Relaxed structures from a DFT study of these cases:
- an O vacancy with added NH near the interface of SiO2 on the polar faces of 4H-SiC
- an O vacancy near the interface of SiO2 on the polar faces of 4H-SiC

They can include metastable forms and reference structures, such as a clean host or a free molecule. Learned potentials proposed many of the starting structures, and made any amorphous part.

A periodic cell (C91H9NO62Si120, charge +3, net moment 1 μB), relaxed in r2SCAN:
283
Lattice="11.0972 0 0 -0.4268 11.089 0 -0.8096 0.6209 25.9901" pbc="T T T"
C 4.924 1.651 0.641
C 3.154 7.589 0.639
C 7.957 1.032 0.736
C 0.973 5.303 0.683
C 6.169 6.818 0.651
C 8.271 9.029 0.691
C 2.327 10.545 0.748
C 10.856 0.103 0.759
C 1.889 2.367 0.773
C 10.005 3.039 0.783
C 7.021 3.882 0.774
C 4.002 4.624 0.768
C 9.191 6.046 0.785
C 0.187 8.283 0.797
C 5.3 9.799 0.771
Si 3.609 2.862 1.325
Si 5.742 5.115 1.337
Si 2.762 5.885 1.331
Si 7.855 7.324 1.344
Si 4.882 8.066 1.323
Si 7.026 10.315 1.281
Si 1.461 0.637 1.386
Si 6.595 2.167 1.357
Si 0.584 3.513 1.403
Si 8.729 4.302 1.396
Si 1.897 8.817 1.355
Si 9.974 9.503 1.382
Si 4.034 11.032 1.36
Si 9.626 1.345 1.501
Si -0.265 6.63 1.474
C 6.59 2.145 3.238
C 3.612 2.876 3.215
C 5.729 5.107 3.218
C 2.729 5.852 3.204
C 7.871 7.311 3.222
C 4.879 8.056 3.205
C 1.9 8.8 3.236
C 7.029 10.305 3.193
C 4.034 11.03 3.237
C 1.468 0.659 3.263
C 9.599 1.381 3.331
C 0.615 3.613 3.261
C 8.73 4.351 3.261
C -0.23 6.57 3.298
C 9.995 9.516 3.258
Si 6.588 8.567 3.841
Si 6.168 0.422 3.871
Si 3.18 1.157 3.887
Si 0.205 1.881 3.929
Si 8.294 2.624 3.9
Si 5.31 3.376 3.87
Si 2.334 4.113 3.864
Si 10.432 4.838 3.906
Si 7.437 5.59 3.872
Si 4.455 6.34 3.859
Si 1.482 7.086 3.897
Si 9.566 7.81 3.902
Si 3.607 9.3 3.869
Si 0.613 10.022 3.893
Si 8.72 10.746 3.908
C 4.452 6.338 5.747
C 6.587 8.558 5.737
C 6.167 0.41 5.76
C 3.181 1.158 5.777
C 0.199 1.893 5.799
C 8.294 2.627 5.775
C 5.312 3.374 5.76
C 2.337 4.117 5.757
C 10.439 4.845 5.777
C 7.442 5.592 5.755
C 1.483 7.073 5.772
C 9.578 7.803 5.777
C 3.606 9.295 5.761
C 0.617 10.024 5.781
C 8.721 10.749 5.785
Si 1.478 0.661 6.42
Si 9.575 1.39 6.398
Si 6.584 2.129 6.393
Si 3.611 2.881 6.406
Si 0.632 3.622 6.401
Si 8.724 4.355 6.387
Si 5.73 5.104 6.38
Si 2.757 5.84 6.403
Si -0.225 6.575 6.392
Si 7.859 7.322 6.378
Si 4.884 8.063 6.387
Si 1.904 8.798 6.407
Si 10.007 9.528 6.413
Si 7.012 10.271 6.407
Si 4.036 11.015 6.406
C 1.475 0.665 8.304
C 9.574 1.386 8.27
C 6.58 2.12 8.272
C 3.612 2.879 8.299
C 0.639 3.624 8.275
C 8.727 4.353 8.261
C 5.726 5.108 8.257
C 2.757 5.839 8.293
C -0.218 6.578 8.261
C 7.859 7.329 8.25
C 4.886 8.061 8.277
C 1.905 8.796 8.291
C 10.008 9.531 8.294
C 7.012 10.274 8.297
C 4.034 11.013 8.299
Si 9.159 6.11 8.846
Si 7.873 0.91 8.935
Si 1.908 2.394 8.941
Si 10.033 3.101 8.869
Si 6.989 3.85 8.855
Si 4.034 4.602 8.933
Si 1.05 5.343 8.928
Si 6.162 6.827 8.908
Si 3.189 7.565 8.931
Si 0.198 8.297 8.92
Si 8.296 9.04 8.922
Si 5.309 9.778 8.941
Si 2.332 10.518 8.934
Si -0.665 11.26 8.928
Si 4.883 1.642 8.956
C 10.046 3.087 10.732
C 6.979 3.843 10.705
C 9.157 6.117 10.693
C 7.876 0.917 10.843
C 1.905 2.405 10.84
C 4.037 4.605 10.833
C 1.048 5.34 10.83
C 6.163 6.827 10.803
C 3.193 7.57 10.83
C 0.192 8.292 10.808
C 8.293 9.04 10.815
C 5.308 9.78 10.843
C 2.325 10.521 10.819
C -0.672 11.271 10.817
C 4.88 1.642 10.88
Si 8.716 4.361 11.125
Si 1.467 0.675 11.435
Si 5.763 5.093 11.415
Si -0.264 6.56 11.425
Si 7.874 7.3 11.419
Si 1.893 8.8 11.446
Si 10.007 9.541 11.427
Si 9.579 1.422 11.486
Si 6.601 2.161 11.48
Si 3.6 2.896 11.514
Si 0.596 3.62 11.475
Si 2.762 5.849 11.461
Si 4.896 8.061 11.492
Si 7.016 10.277 11.469
Si 4.017 10.995 11.508
C 8.749 4.318 12.849
C 1.478 0.669 13.286
C 5.821 5.07 13.294
C 2.79 5.858 13.346
C -0.285 6.526 13.323
C 7.904 7.259 13.312
C 1.88 8.788 13.317
C 10.017 9.549 13.293
C 6.619 2.168 13.411
C 0.566 3.614 13.408
C 4.92 8.048 13.431
C 7.023 10.269 13.351
C 4.019 10.97 13.427
C 9.585 1.442 13.454
C 3.589 2.908 13.46
Si 7.635 5.432 13.835
Si 8.353 2.871 13.919
Si 10.199 4.787 13.881
Si 4.548 6.294 13.948
Si 1.424 7.064 13.918
Si 9.595 7.81 13.891
Si 0.616 10.039 13.919
Si 6.168 0.418 13.998
Si 3.162 1.142 13.992
Si 0.227 1.869 14.021
Si 5.342 3.407 13.994
Si 2.256 4.189 14.004
Si 6.659 8.522 14.002
Si 8.727 10.771 13.968
Si 3.552 9.207 14.077
C 8.717 4.404 15.173
H 1.274 7.13 15.364
O 9.534 7.946 15.52
O 6.069 0.408 15.609
O 2.956 1.027 15.62
O 5.48 3.621 15.624
O 2.019 4.497 15.59
O 4.76 6.156 15.578
O 6.986 8.56 15.63
O 0.672 10.208 15.56
O 8.732 10.518 15.596
O 0.432 1.658 15.676
O 3.321 8.92 15.69
Si 8.482 9.009 16.175
Si 1.53 0.541 16.253
H 8.697 4.451 16.259
Si 5.14 4.906 16.555
Si 2.35 5.126 17.039
H 10.4 1.737 17.097
O 2.396 6.739 17.136
Si 6.228 0.739 17.169
Si 3.055 8.233 17.159
O 7.457 1.772 17.328
O 3.821 4.575 17.433
O 4.897 1.478 17.737
O 6.235 5.271 17.682
O 8.737 8.977 17.745
O 4.509 8.176 17.856
O 6.053 10.404 17.914
O 1.208 11.496 17.853
O 10.022 1.529 17.964
O 1.327 4.416 18.071
O 2.062 9.097 18.103
Si 8.617 2.17 18.379
O 8.732 3.796 18.48
O 8.925 6.5 18.723
Si 5.554 9.069 18.694
Si 8.373 8.005 18.98
Si 1.464 10.324 18.972
Si 4.516 2.219 19.122
O 6.762 8.074 19.101
O 2.93 2.53 19.181
Si 5.861 5.05 19.279
Si 1.771 3.61 19.402
O 5.376 3.524 19.469
Si 8.694 5.078 19.468
O 0.055 10.025 19.698
O 8.176 1.53 19.804
H 4.862 5.988 19.787
O 0.484 2.934 20.112
O 4.855 9.569 20.057
O 7.225 5.184 20.15
O 2.491 10.669 20.203
O 4.935 1.19 20.291
O 9.042 8.594 20.322
O 2.33 4.774 20.421
O 9.815 4.867 20.618
Si 4.041 10.795 20.698
Si 10.069 9.721 20.849
Si -0.484 3.601 21.234
Si 8.686 1.221 21.294
O 9.231 11.016 21.337
O 0.977 6.813 21.568
Si 1.652 5.365 21.735
O 9.577 2.504 21.778
O 7.363 1.02 22.236
O -0.273 9.079 22.153
O 0.564 4.296 22.329
O 4.496 10.771 22.27
O 2.952 5.667 22.731
Si 0.173 7.649 22.7
Si 5.627 11.626 23.069
O 9.969 6.765 23.161
Si 4.13 5.183 23.611
O 5.268 1.749 23.813
O 5.412 6.002 24.016
O 1.18 7.742 23.992
O 8.821 4.439 24.087
O 3.943 3.778 24.213
O 6.671 8.33 24.249
O 2.681 1.509 24.342
O 9.814 2.05 24.336
O 3.892 7.947 24.266
O 2.371 10.002 24.343
O 8.7 10.418 24.323
O 6.134 10.744 24.326
O 0.021 11.22 24.333
Si 9.536 5.869 24.409
Si 4.069 2.227 24.756
Si 5.38 7.512 24.781
Si 2.418 8.448 24.766
Si 7.298 9.754 24.828
Si 1.525 11.258 24.892
Si 9.659 11.632 24.882
Si 8.805 3.101 25.048
O 7.459 2.127 25.329
O 8.526 6.752 25.342
N -0.113 5.716 25.393
H 1.026 2.999 25.665
H 6.244 4.491 25.67
H 3.088 5.26 25.666
H -0.659 8.85 25.692
H 4.464 10.439 25.668

A periodic cell (C91H9NO62Si120, charge +4), relaxed in r2SCAN:
283
Lattice="11.0972 0 0 -0.4268 11.089 0 -0.8096 0.6209 25.9901" pbc="T T T"
C 4.067 4.634 0.504
C 4.924 1.636 0.629
C 1 5.553 0.61
C 3.158 7.636 0.627
C 10.837 0.136 0.742
C 7.933 1.027 0.724
C 1.907 2.369 0.718
C 9.957 3.036 0.749
C 6.152 6.869 0.69
C 8.264 9.037 0.693
C 2.314 10.569 0.735
C 7.027 3.892 0.761
C 9.166 6.075 0.823
C 0.171 8.355 0.785
C 5.286 9.819 0.771
Si 3.64 2.899 1.23
Si 2.828 5.866 1.213
Si 6.582 2.178 1.336
Si 0.557 3.448 1.272
Si 5.746 5.14 1.294
Si 4.878 8.095 1.334
Si 1.892 8.843 1.341
Si 7.012 10.318 1.268
Si 1.453 0.646 1.369
Si 8.712 4.328 1.396
Si -0.282 6.696 1.443
Si 7.832 7.344 1.359
Si 9.955 9.538 1.372
Si 4.027 11.051 1.352
Si 9.597 1.349 1.486
C 3.615 2.913 3.146
C 0.616 3.676 3.148
C 2.76 5.87 3.128
C 1.461 0.69 3.241
C 6.587 2.164 3.221
C 5.726 5.126 3.189
C 7.868 7.338 3.234
C 4.875 8.089 3.213
C 1.898 8.83 3.223
C 7.025 10.326 3.185
C 4.027 11.051 3.229
C 9.588 1.407 3.314
C 8.725 4.371 3.254
C -0.229 6.611 3.277
C 9.99 9.548 3.25
Si 3.181 1.194 3.847
Si 5.306 3.402 3.836
Si 2.345 4.15 3.792
Si 4.457 6.363 3.831
Si 1.496 7.103 3.848
Si 6.583 8.592 3.84
Si 6.161 0.445 3.855
Si 0.198 1.917 3.877
Si 8.284 2.649 3.884
Si 10.429 4.88 3.861
Si 7.43 5.614 3.855
Si 9.566 7.838 3.893
Si 3.602 9.326 3.862
Si 0.608 10.048 3.876
Si 8.713 10.77 3.897
C 6.165 0.433 5.747
C 3.18 1.189 5.747
C 5.307 3.396 5.734
C 2.333 4.141 5.707
C 10.443 4.867 5.742
C 7.438 5.612 5.742
C 4.453 6.359 5.727
C 1.49 7.092 5.738
C 6.586 8.583 5.735
C 0.198 1.931 5.758
C 8.289 2.649 5.761
C 9.58 7.828 5.768
C 3.604 9.32 5.754
C 0.616 10.05 5.766
C 8.72 10.775 5.774
Si 1.479 0.69 6.389
Si 9.575 1.418 6.375
Si 6.58 2.151 6.375
Si 3.607 2.907 6.376
Si 0.636 3.651 6.369
Si 8.726 4.377 6.363
Si 5.728 5.123 6.36
Si 2.759 5.859 6.373
Si -0.218 6.596 6.364
Si 7.861 7.343 6.364
Si 4.882 8.083 6.373
Si 1.905 8.817 6.386
Si 10.008 9.552 6.399
Si 7.011 10.295 6.396
Si 4.034 11.041 6.387
C 8.729 4.375 8.243
C 5.723 5.128 8.243
C -0.215 6.598 8.241
C 7.858 7.35 8.238
C 1.473 0.692 8.281
C 9.576 1.411 8.252
C 6.577 2.143 8.257
C 3.608 2.904 8.277
C 0.64 3.647 8.252
C 2.756 5.857 8.273
C 4.883 8.081 8.266
C 1.903 8.814 8.276
C 10.007 9.554 8.281
C 7.01 10.297 8.286
C 4.03 11.038 8.283
Si 6.991 3.87 8.84
Si 9.163 6.129 8.83
Si 7.875 0.931 8.92
Si 4.881 1.665 8.942
Si 1.909 2.415 8.927
Si 10.039 3.123 8.856
Si 4.033 4.621 8.922
Si 1.054 5.361 8.915
Si 6.163 6.845 8.895
Si 3.188 7.579 8.921
Si 0.198 8.314 8.906
Si 8.296 9.06 8.91
Si 5.307 9.797 8.928
Si 2.33 10.538 8.916
Si -0.662 11.282 8.913
C 10.051 3.107 10.723
C 6.979 3.863 10.69
C 9.158 6.136 10.678
C 7.876 0.938 10.829
C 1.903 2.426 10.832
C 4.034 4.624 10.827
C 1.049 5.357 10.824
C 6.161 6.845 10.789
C 3.189 7.582 10.825
C 0.189 8.31 10.794
C 8.291 9.06 10.801
C 5.305 9.799 10.83
C 2.321 10.54 10.804
C -0.672 11.292 10.803
C 4.875 1.666 10.869
Si 8.714 4.383 11.116
Si 1.463 0.697 11.429
Si 5.76 5.114 11.408
Si -0.267 6.58 11.417
Si 7.871 7.32 11.407
Si 1.887 8.819 11.437
Si 10.003 9.563 11.416
Si 9.577 1.444 11.48
Si 6.597 2.183 11.469
Si 3.594 2.921 11.52
Si 0.597 3.642 11.481
Si 2.757 5.864 11.476
Si 4.893 8.08 11.485
Si 7.012 10.298 11.458
Si 4.011 11.017 11.496
C 8.752 4.333 12.839
C 1.477 0.687 13.28
C 5.822 5.084 13.282
C -0.285 6.541 13.312
C 7.904 7.274 13.296
C 1.877 8.804 13.305
C 10.017 9.566 13.279
C 7.022 10.285 13.339
C 9.585 1.458 13.447
C 6.62 2.182 13.397
C 0.568 3.633 13.424
C 2.786 5.868 13.376
C 4.922 8.062 13.419
C 4.016 10.987 13.409
C 3.585 2.929 13.474
Si 7.634 5.45 13.827
Si 8.349 2.889 13.914
Si 10.193 4.807 13.883
Si 1.416 7.086 13.926
Si 9.594 7.827 13.877
Si 0.614 10.057 13.914
Si 6.162 0.434 13.986
Si 3.16 1.158 13.993
Si 0.223 1.884 14.029
Si 5.345 3.422 13.993
Si 4.554 6.309 13.956
Si 6.659 8.538 13.994
Si 8.725 10.787 13.962
Si 2.245 4.207 14.069
Si 3.551 9.226 14.061
C 8.71 4.424 15.168
H 1.25 7.159 15.371
O 9.539 7.958 15.501
O 6.044 0.418 15.592
O 2.955 1.033 15.619
O 5.515 3.63 15.617
O 4.802 6.164 15.576
O 6.993 8.571 15.617
O 0.668 10.22 15.553
O 8.733 10.53 15.588
O 0.431 1.666 15.681
O 1.989 4.482 15.677
O 3.32 8.942 15.666
Si 8.489 9.019 16.165
Si 1.531 0.547 16.258
H 8.685 4.468 16.254
Si 5.19 4.915 16.556
H 10.417 1.724 17.139
Si 2.4 5.139 17.111
O 2.431 6.749 17.104
Si 3.078 8.243 17.133
Si 6.232 0.721 17.157
O 7.46 1.767 17.29
O 3.877 4.572 17.433
O 6.283 5.269 17.685
O 8.764 8.962 17.729
O 4.904 1.432 17.768
O 4.544 8.162 17.789
O 6.101 10.38 17.867
O 1.209 11.499 17.857
O 10.02 1.489 17.99
O 2.087 9.101 18.08
O 1.496 4.569 18.337
Si 8.599 2.112 18.378
O 8.749 3.733 18.546
Si 5.585 9.044 18.641
O 8.96 6.459 18.673
Si 8.392 7.963 18.941
O 6.782 8.036 19.048
Si 1.473 10.311 18.962
Si 4.588 2.187 19.167
O 3.015 2.57 19.278
Si 5.894 5.025 19.284
O 5.5 3.469 19.44
Si 8.704 5.068 19.459
Si 1.905 3.66 19.613
O 0.068 9.983 19.689
O 8.122 1.403 19.761
H 4.848 5.92 19.769
O 4.856 9.536 19.982
O 0.555 2.943 20.182
O 7.254 5.212 20.154
O 2.5 10.658 20.186
O 4.978 1.141 20.325
O 9.057 8.52 20.293
O 9.837 4.862 20.628
Si 4.054 10.737 20.675
Si 10.078 9.643 20.826
O 2.426 4.599 20.88
Si -0.59 3.509 21.146
Si 8.622 1.088 21.252
O 9.224 10.931 21.317
O 9.504 2.414 21.692
O 1.003 6.646 21.748
Si 1.734 5.282 22.14
O -0.272 8.976 22.12
O 7.331 0.897 22.217
O 4.494 10.623 22.236
O 0.394 4.134 22.491
Si 0.193 7.609 22.789
Si 5.591 11.493 23.057
H 0.5 3.518 23.236
O 10.045 6.693 23.315
O 2.497 5.462 23.531
O 5.198 1.559 23.811
O 8.768 4.424 24.085
O 1.166 7.848 24.064
O 4.107 3.701 24.219
O 2.596 1.6 24.346
O 9.777 2.057 24.297
O 5.075 5.997 24.298
O 3.933 8.184 24.266
O 6.682 8.248 24.269
O 2.353 10.105 24.311
O 8.69 10.391 24.323
O 6.129 10.651 24.32
O -0.014 11.259 24.311
Si 9.493 5.816 24.529
Si 3.697 5.173 24.618
Si 4.068 2.198 24.731
Si 5.324 7.523 24.806
Si 2.445 8.561 24.761
Si 7.298 9.681 24.825
Si 1.488 11.322 24.88
Si 9.619 11.63 24.866
Si 8.73 3.077 25.019
O 7.418 2.085 25.307
O 8.489 6.764 25.367
N -0.153 5.463 25.546
H 1.058 2.935 25.616
H 6.249 4.511 25.656
H -0.663 8.917 25.68
H 4.455 10.449 25.668

A periodic cell (C91H9NO62Si120, charge +1, net moment 1 μB), relaxed in r2SCAN:
283
Lattice="11.0972 0 0 -0.4268 11.089 0 -0.8096 0.6209 25.9901" pbc="T T T"
C 4.068 4.63 0.503
C 4.927 1.63 0.634
C 0.98 5.328 0.644
C 3.158 7.614 0.629
C 7.952 1.034 0.731
C 1.889 2.375 0.749
C 6.153 6.862 0.693
C 8.268 9.027 0.694
C 2.31 10.554 0.747
C 10.843 0.116 0.753
C 10 3.054 0.771
C 7.029 3.885 0.771
C 9.162 6.065 0.815
C 0.174 8.292 0.79
C 5.293 9.81 0.775
Si 3.628 2.891 1.235
Si 2.765 5.836 1.18
Si 6.59 2.171 1.343
Si 0.602 3.568 1.349
Si 5.743 5.13 1.299
Si 4.871 8.081 1.334
Si 1.886 8.814 1.343
Si 7.022 10.316 1.271
Si 1.454 0.655 1.378
Si 8.726 4.317 1.397
Si -0.237 6.586 1.416
Si 7.843 7.326 1.359
Si 9.973 9.502 1.373
Si 4.027 11.038 1.357
Si 9.622 1.362 1.491
C 2.749 5.843 3.119
C 6.589 2.15 3.227
C 3.617 2.898 3.155
C 0.616 3.622 3.23
C 5.725 5.112 3.192
C 7.868 7.322 3.233
C 4.873 8.071 3.213
C 1.898 8.806 3.225
C 9.994 9.523 3.25
C 7.027 10.312 3.186
C 4.028 11.036 3.232
C 1.463 0.669 3.251
C 9.596 1.39 3.321
C 8.729 4.356 3.26
C -0.23 6.574 3.27
Si 5.307 3.386 3.842
Si 2.338 4.127 3.815
Si 4.446 6.342 3.825
Si 1.489 7.072 3.845
Si 6.585 8.573 3.84
Si 6.165 0.429 3.859
Si 3.18 1.178 3.854
Si 0.205 1.899 3.907
Si 8.292 2.632 3.89
Si 10.439 4.849 3.884
Si 7.433 5.596 3.857
Si 9.576 7.807 3.885
Si 3.601 9.307 3.863
Si 0.612 10.027 3.878
Si 8.72 10.752 3.896
C 6.165 0.418 5.75
C 5.309 3.382 5.739
C 2.338 4.126 5.725
C 7.438 5.597 5.744
C 4.45 6.344 5.726
C 1.488 7.074 5.739
C 6.585 8.567 5.735
C 3.18 1.174 5.754
C 0.197 1.903 5.781
C 8.292 2.633 5.766
C 10.44 4.851 5.761
C 9.581 7.809 5.765
C 3.603 9.305 5.755
C 0.617 10.031 5.769
C 8.72 10.757 5.774
Si 1.477 0.671 6.4
Si 9.575 1.398 6.385
Si 6.581 2.139 6.379
Si 3.609 2.894 6.385
Si 0.636 3.632 6.38
Si 8.724 4.362 6.373
Si 5.726 5.112 6.363
Si 2.758 5.845 6.38
Si -0.22 6.58 6.371
Si 7.861 7.329 6.365
Si 4.88 8.068 6.373
Si 1.903 8.799 6.389
Si 10.006 9.534 6.4
Si 7.011 10.28 6.397
Si 4.033 11.027 6.39
C 8.729 4.361 8.249
C 5.724 5.115 8.245
C -0.216 6.585 8.246
C 7.859 7.336 8.24
C 1.475 0.674 8.289
C 9.575 1.395 8.257
C 6.579 2.13 8.26
C 3.61 2.889 8.284
C 0.641 3.632 8.257
C 2.756 5.845 8.278
C 4.883 8.067 8.267
C 1.904 8.8 8.278
C 10.008 9.539 8.282
C 7.012 10.283 8.287
C 4.031 11.024 8.286
Si 6.99 3.862 8.842
Si 9.159 6.118 8.832
Si 7.872 0.921 8.919
Si 4.88 1.655 8.941
Si 1.907 2.405 8.927
Si 10.037 3.11 8.854
Si 4.031 4.612 8.92
Si 1.05 5.35 8.914
Si 6.161 6.835 8.894
Si 3.185 7.569 8.919
Si 0.195 8.304 8.905
Si 8.294 9.049 8.908
Si 5.306 9.787 8.925
Si 2.328 10.526 8.918
Si -0.667 11.27 8.911
C 10.049 3.099 10.716
C 6.983 3.853 10.694
C 9.159 6.123 10.682
C 7.876 0.926 10.83
C 1.905 2.413 10.834
C 4.036 4.613 10.829
C 1.049 5.346 10.825
C 6.164 6.833 10.792
C 3.19 7.571 10.826
C 0.191 8.299 10.796
C 8.294 9.049 10.803
C 5.307 9.787 10.831
C 2.324 10.528 10.807
C -0.67 11.278 10.804
C 4.878 1.654 10.871
Si 8.73 4.359 11.113
Si 1.47 0.679 11.418
Si 5.769 5.096 11.399
Si -0.26 6.565 11.406
Si 7.88 7.303 11.399
Si 1.894 8.803 11.427
Si 10.011 9.547 11.406
Si 7.018 10.283 11.448
Si 9.585 1.43 11.459
Si 6.604 2.167 11.457
Si 3.599 2.904 11.504
Si 0.601 3.625 11.463
Si 2.762 5.847 11.462
Si 4.899 8.063 11.471
Si 4.019 11.002 11.484
C 8.737 4.343 12.838
C 1.475 0.68 13.278
C 5.813 5.083 13.284
C -0.287 6.537 13.311
C 7.899 7.275 13.299
C 1.877 8.799 13.304
C 10.014 9.562 13.278
C 7.019 10.283 13.339
C 9.582 1.457 13.441
C 6.617 2.179 13.394
C 0.564 3.629 13.422
C 2.782 5.862 13.371
C 4.917 8.057 13.419
C 4.018 10.984 13.409
C 3.582 2.923 13.469
Si 7.634 5.442 13.812
Si 8.354 2.882 13.894
Si 10.194 4.797 13.865
Si 4.552 6.301 13.936
Si 1.419 7.076 13.908
Si 9.595 7.819 13.862
Si 0.616 10.047 13.898
Si 8.728 10.783 13.941
Si 6.167 0.43 13.97
Si 3.162 1.151 13.971
Si 0.223 1.877 14.005
Si 5.345 3.414 13.973
Si 2.248 4.196 14.046
Si 6.66 8.531 13.977
Si 3.555 9.22 14.04
C 8.717 4.41 15.163
H 1.26 7.148 15.356
O 9.538 7.954 15.496
O 0.674 10.213 15.549
O 6.056 0.433 15.591
O 2.96 1.035 15.608
O 5.504 3.621 15.612
O 4.784 6.162 15.573
O 6.987 8.573 15.615
O 8.734 10.532 15.578
O 0.424 1.66 15.673
O 2.004 4.476 15.672
O 3.328 8.947 15.663
Si 8.488 9.019 16.14
Si 1.534 0.549 16.229
H 8.698 4.453 16.249
Si 5.186 4.912 16.534
Si 6.223 0.75 17.146
H 10.402 1.713 17.101
Si 2.407 5.138 17.096
O 2.44 6.751 17.119
Si 3.08 8.249 17.117
O 7.45 1.794 17.315
O 3.883 4.575 17.441
O 6.282 5.271 17.67
O 8.76 8.974 17.713
O 4.893 1.467 17.757
O 4.541 8.181 17.798
O 1.225 11.513 17.837
O 6.081 10.416 17.885
O 10.024 1.531 17.976
O 2.091 9.105 18.077
O 1.498 4.578 18.329
Si 8.606 2.149 18.38
O 8.755 3.769 18.553
Si 5.58 9.068 18.642
O 8.967 6.49 18.706
Si 8.394 7.998 18.938
Si 1.483 10.33 18.941
O 6.783 8.065 19.05
Si 4.579 2.211 19.16
O 3.01 2.598 19.309
Si 5.889 5.042 19.263
O 5.494 3.489 19.448
Si 8.702 5.093 19.481
Si 1.903 3.702 19.628
H 4.845 5.942 19.744
O 0.071 10.021 19.663
O 8.147 1.457 19.776
O 4.858 9.547 19.996
O 7.239 5.236 20.148
O 0.559 3.002 20.228
O 2.507 10.675 20.172
O 4.984 1.156 20.305
O 9.054 8.58 20.283
O 9.818 4.883 20.663
Si 4.059 10.758 20.678
Si 10.09 9.693 20.814
O 2.423 4.668 20.87
Si -0.574 3.557 21.216
Si 8.635 1.136 21.27
O 9.243 10.984 21.306
O 9.51 2.456 21.729
O 0.997 6.702 21.75
Si 1.752 5.35 22.147
O -0.245 9.039 22.093
O 7.333 0.924 22.212
O 4.5 10.664 22.237
O 0.452 4.18 22.514
Si 0.153 7.654 22.782
Si 5.599 11.528 23.073
O 9.93 6.795 23.209
H 0.186 4.135 23.457
O 2.557 5.554 23.502
O 5.213 1.603 23.811
O 8.816 4.441 24.056
O 1.118 7.875 24.064
O 4.04 3.698 24.2
O 2.615 1.562 24.349
O 9.79 2.063 24.316
O 5.098 5.981 24.307
O 3.909 8.145 24.265
O 6.65 8.275 24.255
O 2.352 10.085 24.318
O 8.684 10.405 24.32
O 6.136 10.677 24.322
O -0.014 11.243 24.32
Si 9.501 5.887 24.478
Si 3.701 5.182 24.63
Si 4.059 2.203 24.744
Si 5.318 7.515 24.817
Si 2.425 8.541 24.777
Si 7.296 9.689 24.835
Si 1.487 11.302 24.898
Si 9.624 11.637 24.885
Si 8.775 3.119 25.045
O 7.446 2.121 25.314
N -0.103 5.552 25.296
O 8.439 6.749 25.342
H 1.018 2.979 25.646
H 6.256 4.5 25.667
H -0.653 8.875 25.684
H 4.452 10.44 25.673
